Calculated properties

[r²SCAN, averaged at 300 K] LiSrAs [Pnma]: ⟨mh*⟩ = 0.50 m0
[r²SCAN+rVV10, averaged at 300 K] silver sulfide [Cmcm]: ⟨mh*⟩ = 0.522 m0 [experiment: Ag2S (β): hole mass = 0.23 m_e]